First-principles data

Crystal	Symmetry	Theory	Remark	Result
cubic HfPtZn$_2$	F$\bar{4}$3m	r²SCAN	-	shear modulus 24 GPa; Young's modulus 67 GPa
cubic ZnSe(110) with a tetragonal TiAl(101) overlayer, coincidence cell 2	-	r2SCAN+rVV10	this method failed a lab check: work of separation	work of separation 1.53 J/m²
cubic Cu$_3$TaSe$_4$(110) on a tetragonal CuInSe$_2$(110) substrate	-	r2SCAN+rVV10 with HSE06 band edges	-	valence offset (film less substrate) 0.0987 eV; conduction offset (film less substrate) 1.75 eV
orthorhombic Ca$_2$Si(001) with a tetragonal SrMoO$_4$(112) overlayer	-	r2SCAN+rVV10	-	work of separation 1.13 J/m²; shortest distance across 2.24 Å; interface dipole 0.565 eV
orthorhombic Bi$_2$O$_2$S(110) with a trigonal PtSe$_2$(0001) overlayer	-	r2SCAN+rVV10	this method failed a lab check: work of separation	work of separation 0.339 J/m²
ZrIn3	I4/mmm	r²SCAN	-	density 8.08 g/cm³; energy above competing phases -7 meV/atom; cohesive energy 3.56 eV/atom; states at Fermi level 0.32 per eV per atom
cubic Ca(100) with a cubic Ir(100) overlayer	-	r2SCAN+rVV10	-	work of separation 3.63 J/m²; shortest distance across 2.96 Å; contact potential 2.86 eV
cubic CoSi(110) with a cubic Co$_2$MnSn(110) overlayer	-	r2SCAN+rVV10	-	work of separation 3.64 J/m²; shortest distance across 2.17 Å; contact potential -0.554 eV